| crystal | symmetry | system | theory | result |
|---|---|---|---|---|
| Ag2SiSe3 | Cmc21 | Pd on Si's site | the study of a defect (r2SCAN+rVV10, against HSE06's band edges) | E_f(defect) at EF = (EV + EC)/2 for the most favorable chemical potentials 1.10 eV |
| tetragonal Sr4Bi2O | I4mm, No. 107 | Ti at the Sr position (TiSr) | the study of a defect (r2SCAN+rVV10, against HSE06's band edges) | E_f(defect) at EF = (EV + EC)/2 for the most favorable chemical potentials 0.79 eV; defect formation energy E_f (most stable site, EF at mid-gap, growth conditions favoring the defect) 0.79 eV |
| niningerite (MgS) | - | N at the S position (NS) | the study of a defect (r2SCAN, against HSE06's band edges) | E_f(defect) at EF = (EV + EC)/2 for the most favorable chemical potentials 1.08 eV |
| wurtzite ZnO | P63mc | Cu on Zn's site | the study of a defect (r2SCAN, against HSE06's band edges) | E_f(defect) at EF = (EV + EC)/2 for the most favorable chemical potentials 0.87 eV |
| orthorhombic Th2Se5 | Pbcn, No. 60 | Br at the Se position (BrSe) | the study of a defect (r2SCAN, against HSE06's band edges) | E_f(defect) at EF = (EV + EC)/2 for the most favorable chemical potentials 0.90 eV |
| triclinic ordered Ga1.75Al0.25O3 | P-1, No. 2 | Mg at an interstitial site (Mg_i) | the study of a defect (r2SCAN, against HSE06's band edges, with one trapped carrier's self-interaction removed) | E_f(defect) at EF = (EV + EC)/2 for the most favorable chemical potentials 1.70 eV; interstitial formation energy at mid-gap (elemental reference) -1.33 eV |
| beta-InSe | P63/mmc, No. 194 | Mg at the In position (MgIn) | the study of a defect (r2SCAN+rVV10, against HSE06's band edges) | E_f(defect) at EF = (EV + EC)/2 for the most favorable chemical potentials 1.15 eV |
| orthorhombic CdBe2Se3 | Fdd2, No. 43 | Al at an interstitial site (Al_i) | the study of a defect (r2SCAN, against HSE06's band edges) | E_f(defect) at EF = (EV + EC)/2 for the most favorable chemical potentials 3.56 eV; interstitial formation energy at mid-gap (elemental reference) 3.21 eV |
| monoclinic Ga3SiCN3 | Pm, No. 6 | Cu at the Ga position (CuGa) | the study of a defect (r2SCAN, against HSE06's band edges) | E_f(defect) at EF = (EV + EC)/2 for the most favorable chemical potentials 3.57 eV |
| orthorhombic Cd2GeAs4 | Pnma, No. 62 | Cl at an interstitial site (Cl_i) | the study of a defect (r2SCAN, against HSE06's band edges) | E_f(defect) at EF = (EV + EC)/2 for the most favorable chemical potentials 2.00 eV; interstitial formation energy at mid-gap (elemental reference) 0.13 eV |
| Ag3PS4 | Pmn21 | Pt on Ag's site | the study of a defect (r2SCAN, against HSE06's band edges) | E_f(defect) at EF = (EV + EC)/2 for the most favorable chemical potentials 1.74 eV |
| PdSe | P42/mbc | interstitial Ag | the study of a defect (r2SCAN, against HSE06's band edges) | E_f(defect) at EF = (EV + EC)/2 for the most favorable chemical potentials 0.61 eV; interstitial formation energy at mid-gap (elemental reference) 0.60 eV |